Formula  Method  Remark  Surface reaction energy ΔE, each adsorbate in its own cell [eV]
surface dissociation step C2H4(ad) → 2 CH2(ad) on TiN(100), N/Ti termination  r²SCAN+rVV10//rev-vdW-DF2  not checked against measurements  1.89